{"formula": "initially clean Rh(100) after adsorption of 7.0 Cl atoms per nm²", "case": "lateral cell area of 1.15 nm²", "xc": "rev-vdW-DF2//r2SCAN+rVV10", "remark": "r2SCAN+rVV10 missed its lab check on level shifts; r2SCAN+rVV10's magnetism here may be an artefact", "work function [eV]": 4.89, "change in work function from the unmodified surface [eV]": -0.48}
{"formula": "initially clean Ag(100) after adsorption of 3.0 O atoms per nm²", "case": "lateral cell area of 1.33 nm²", "xc": "r2SCAN+rVV10", "remark": "this method missed its lab check on level shifts", "work function [eV]": 4.94, "change in work function from the unmodified surface [eV]": 0.67}
{"formula": "Al2Cu", "sg": "I4/mcm", "case": "free-standing 0.8 nm thick (100) film, ordered hydrogen adsorption at 3.5 atoms/nm² on the upper face of a slab of 8 atomic planes, each side ending in Al initially 1.09 Å from the Al plane beneath", "xc": "RPBE on rescaled r2SCAN geometries", "remark": "this method missed its lab check on elements' work functions", "work function (mean of the top and bottom faces) [eV]": 4.49}
{"formula": "Al3Cu2", "sg": "P-3m1", "case": "free-standing 1.23 nm thick (11-20) film, number of atomic layers N = 6", "xc": "r2SCAN", "remark": "this method missed its lab check on elements' work functions", "work function [eV]": 4.56}
{"formula": "Ru2Si", "sg": "Pnma", "case": "free-standing 0.61 nm diameter [100] nanowire, 12 atoms per repeat, as Ru8Si4", "xc": "RPBE on rescaled r2SCAN geometries", "remark": "this method missed its lab check on elements' work functions", "work function [eV]": 4.43}
{"formula": "Al3Pd2", "sg": "P-3m1", "case": "free-standing 0.52 nm thick (0001) film, slab of 5 atomic layers cleaved to leave Al 1.02 Å above the underlying Pd plane on each face", "xc": "PBEsol on rescaled r2SCAN geometries", "remark": "this method missed its lab check on elements' work functions", "work function [eV]": 4.44}
{"formula": "HfAl3", "sg": "I4/mmm", "case": "free-standing 1.99 nm thick (001) film, D0_22, 9-layer slab with Al termination on both sides", "xc": "RPBE on rescaled r2SCAN geometries", "remark": "this method missed its lab check on elements' work functions", "work function [eV]": 4.20}
{"formula": "HfN", "sg": "Fm-3m", "case": "free-standing 1.05 nm diameter [110] nanowire, 24 atoms per unit cell, composition Hf12N12", "xc": "r2SCAN", "remark": "this method missed its lab check on elements' work functions; magnetic here, unlike the bulk, perhaps spuriously", "work function [eV]": 3.75}